formula, symmetry, case, functional, result
Tm2Ni4InAl, Pmm2, (001) surface, "learned potential, on a structure that it relaxed and DFT didn't", machine-learning force field (MLFF) adsorption energy ΔE_ads of H at a geometry relaxed only with the MLFF -0.54 eV; machine-learning force field (MLFF) adsorption energy ΔE_ads of N at a geometry relaxed only with the MLFF -1.25 eV; ΔΔE_ads(H − N) with both relaxation and energies from a machine-learning interatomic potential and no DFT relaxation 0.70 eV
AlPtMg(001) surface, P4/nmm, -, "learned potential, on a structure that it relaxed and DFT didn't", "machine-learning force field (MLFF) adsorption energy ΔE_ads of H at a geometry relaxed only with the MLFF -0.21 eV; MLIP adsorption energy of CH3 at the MLIP-relaxed geometry, without DFT relaxation 1.01 eV; machine-learning force field (MLFF) ΔE_ads(H) − ΔE_ads(CH3) after MLFF relaxation with no DFT refinement -1.22 eV"